First-principles data

Compound & Space group & Functional & Result \\
\hline
Na$_{2}$PbNiO$_{4}$ & P2/m, monoclinic & r2SCAN+U & magnetic moment 0.00 μB/atom \\
Sc$_{2}$ZrPd$_{4}$Si$_{4}$ & Immm, orthorhombic & r²SCAN & absorption cross section per unit volume of a small sphere in water from 400 to 700 nm 14 μm²/μm³; absorption cross section per unit volume of a small sphere in water from 700 to 1350 nm 4.9 μm²/μm³ \\
Mg$_{3}$Zr$_{2}$TaN$_{6}$ & C2/m, monoclinic & r²SCAN & C44 129 GPa; C55 169 GPa; C66 164 GPa; C15 -2.5 GPa; C25 15.7 GPa; C35 40.0 GPa \\
Ba$_{5}$In$_{2}$ & C2/c, monoclinic & r²SCAN & number of electrons outside the atoms per formula unit 0.22 \\
Sr$_{2}$Pd$_{6}$Sb$_{3}$ & P$\bar{6}$2m, hexagonal & r²SCAN & average interband contribution to Im(ε) in the 800–2500 nm range 31 \\
RbKFe$_{2}$I$_{8}$ & C2/m, monoclinic & r2SCAN+U+rVV10 & average volume per atom 44.4 Å³/atom \\
CaAg$_{4}$Al & Cmmm, orthorhombic & r²SCAN & lightness in the CIE L*a*b* color space 91; a* -3; colour coordinate b* 11; C*$_{ab}$ 12 \\
Rb$_{2}$Ni$_{3}$S$_{4}$ & P6$_{3}$/mmc, hexagonal & r²SCAN & average volume per atom 23.3 Å³/atom \\